rhombohedral AuPt (space group R-3m); PBEsol; a 2.811 Å; c-axis lattice parameter 14.05 Å; ρ 20.31 g/cm^3; average nearest-neighbor distance 2.811 Å